Computed values

r2SCAN meta-GGA predicts that AlSi2C2N (R3m) (temperature: 300) has a lattice thermal conductivity along c at 300 K by the Boltzmann equation in r2SCAN of 213.10 W/(m K). r2SCAN meta-GGA gives Mo2NbKSi6N12 (P6_3/mcm) a volume of 12 Å³/atom. Boltzmann equation in r2SCAN+U gives MnMgO3 (R-3) (temperature: 300) (remark: without scattering by spins) a mean lattice thermal conductivity in r2SCAN+U at 300 K of 22.3 W/(m K), a lattice thermal conductivity in its worst direction at 300 K by the Boltzmann equation in r2SCAN+U of 18.21 W/(m K) and a ratio of the best direction's lattice thermal conductivity to the worst's at 300 K by the Boltzmann equation in r2SCAN+U of 1.34. the Bethe-Salpeter equation (on r2SCAN's bands, from G0W0's gap) gives In3GeP3F19Cl (P1) (gap: G0W0) a calculated photon energy of the first bright exciton (counted from G0W0's gap) of 5.94 eV. r2SCAN meta-GGA predicts that YMgSi2O5N (C2) has a magnetic moment of 0.0 μB/atom. r2SCAN meta-GGA gives Zr15Mg4O34 (P-1) a volume of 12 Å³/atom. Boltzmann equation in r2SCAN predicts that Al2MgSiN4 (I-42m) has a share of the lattice thermal conductivity that is tunnelling between modes at 300 K by the Boltzmann equation in r2SCAN of 0.15 %, a ratio of the lattice thermal conductivity in r2SCAN at 300 K in the best direction to that in the worst of 1.1, a lattice thermal conductivity in r2SCAN at 300 K in the worst direction of 118.84 W/(m K), a mean width of the phonons, as a share of their frequency, in r2SCAN at 300 K of 0.2 % and a mean lattice thermal conductivity at 300 K by the Boltzmann equation in r2SCAN of 123.40 W/(m K). r2SCAN+rVV10 gives LaSr2O3 (R-3m) a magnetic moment of 0.0 μB/atom. r2SCANh predicts that GeWO4 (Pna2_1) has a magnetic moment of 0.0 μB/atom. the Wannier-Mott model (on r2SCAN's masses and permittivity) gives Mg3Ga3N5 (R3m) a binding energy of the exciton by the Wannier-Mott model of 0.070 eV and a radius of the exciton by the Wannier-Mott model of 19.5 Å. Boltzmann equation in PET-MAD, on a structure that the potential relaxed and DFT didn't predicts that Al6Tl4K4Si6O24ClF (P23) (temperature: 300) has a mean lattice thermal conductivity at 300 K by the Boltzmann equation in a learned potential of 1.17 W/(m K), a lattice thermal conductivity in its best direction at 300 K by the Boltzmann equation in a learned potential of 1.17 W/(m K), a lattice thermal conductivity in its worst direction at 300 K by the Boltzmann equation in a learned potential of 1.17 W/(m K), a ratio of the best direction's lattice thermal conductivity to the worst's at 300 K by the Boltzmann equation in a learned potential of 1.00, a mean lattice thermal conductivity with one isotope of each element at 300 K by the Boltzmann equation in a learned potential of 1.17 W/(m K) and a mean width of the phonons, as a share of their frequency, at 300 K by the Boltzmann equation in a learned potential of 4.85 %. r2SCAN meta-GGA gives Re3H (R-3c) (remark: with spin-orbit coupling) an energy above competing phases of 42 meV/atom. r2SCAN meta-GGA gives the (190) surface plane of aluminum nitride (Pmn2_1) a surface energy of 2.5 J/m2. HSE06 hybrid DFT gives Ga3ScO3N2 (P6_3/mmc) a volume of 11 Å³/atom. r2SCAN meta-GGA gives Zn4Sn3O10 (C2/m) a shear modulus of 58 GPa and a Young's modulus of 154 GPa. r2SCAN meta-GGA gives WAl2O6 (P-31m) a formation energy of -2.8 eV/atom. Boltzmann equation in PET-MAD, on a structure that the potential relaxed and DFT didn't predicts that Al2AuNaSe4 (I4_1/acd) (temperature: 300) has a share of the lattice thermal conductivity that is tunnelling between modes at 300 K by the Boltzmann equation in a learned potential of 37.87 %, a share of the heat-carrying phonons' scattering that is by four-phonon collisions at 300 K by the Boltzmann equation in a learned potential of 11.3 %, a free path beyond which half of the heat is carried at 300 K by the Boltzmann equation in a learned potential of 27.2 nm, a lattice thermal conductivity along a at 300 K by the Boltzmann equation in a learned potential of 0.52 W/(m K), a lattice thermal conductivity along b at 300 K by the Boltzmann equation in a learned potential of 0.52 W/(m K) and a lattice thermal conductivity along c at 300 K by the Boltzmann equation in a learned potential of 0.54 W/(m K). r2SCAN meta-GGA gives pyrite-type MnSe2 (Pa-3) a magnetic moment of 0.0 μB/atom. As measured, MnSe2 (P-3m1) has a saturation moment per atom of 1.3 μB (monolayer, film, approximate, MBE-grown on GaSe-seeded GaAs). a fit to the RPA's screening (on r2SCAN's bands) gives Li5MgZnAs3 (P63mc) an inverse range of the screening of 1.13 Å⁻¹. r2SCAN, for the best-conducting or the mean polarisation predicts that WTi2Mg2N5 (P6_3/mmc) has a photon energy at which transitions between bands give an ε2 of 1 for the best-conducting or the mean polarisation of 0.46 eV. learned potential, on a structure that it relaxed and DFT didn't gives the (103) surface plane of Al2Pd2Sr (P4/nmm) an adsorption energy of H by a learned potential, on a structure that it relaxed and DFT didn't of -0.45 eV, an adsorption energy of CO by a learned potential, on a structure that it relaxed and DFT didn't of -0.75 eV and an adsorption energy of H less that of CO by a learned potential, on a structure that it relaxed and DFT didn't of 0.30 eV. r2SCAN meta-GGA gives the (0001) surface plane of SnTiO3 (P-31c) a surface energy of 0.0 J/m2. r2SCAN meta-GGA predicts that the (221) surface of Hf6InSb (Pm-3) has a surface energy of 1.6 J/m2. HSE06 hybrid DFT gives SnCdP14 (Pnma) a calculated band gap with spin-orbit coupling of 2.02 eV.